{"compound": "MnGa₂F₆(1 1 0) slab", "space_group": "C2/c, no. 15", "system": "terminated by F over Ga and F, from the bulk band edges", "method": "r2SCAN+U", "ionization energy [eV]": 8.00}
{"compound": "CaIn₂SnO₆(112̄0) slab", "space_group": "R3, no. 146", "system": "terminated by O over O, O and CaIn₂Sn, from the bulk band edges", "method": "HSE", "ionization energy [eV]": 7.71}
{"compound": "α-CoV2O6", "space_group": "C2/m", "system": "(20-1) surface, ending in O over V, from the bulk band edges", "method": "r2SCAN+U", "ionization energy [eV]": 8.71}
{"compound": "ThGeO₄(1 1 0) slab", "space_group": "I4₁/amd, no. 141", "system": "terminated by 2 O over ThGe, from the bulk band edges", "method": "HSE", "ionization energy [eV]": 8.55}
{"compound": "Ca₂GaRuO₆(0 0 1) slab", "space_group": "P2₁/c, no. 14", "system": "terminated by Ca₂O₂ over 2 O, from the bulk band edges", "method": "r²SCAN", "ionization energy [eV]": 3.84}
{"compound": "β-berlinite (AlPO₄)", "system": "(101̄2)-oriented surface, terminated by O over O, from the bulk band edges", "method": "HSE", "ionization energy [eV]": 10.22}
{"compound": "NaY(BH₄)₄(1 0 0) slab", "space_group": "C222₁, no. 20", "system": "terminated by a half layer of H over 2 H (out of B₂H₂), 2 B (out of B₂H₂), 2 H, a half layer of H and 2 H, from the bulk band edges", "method": "r²SCAN", "ionization energy [eV]": 9.37}
{"compound": "AgBiZrS4", "space_group": "Imma", "system": "(010) surface, ending in half a plane of Bi over S, from the bulk band edges", "method": "HSE", "ionization energy [eV]": 5.30}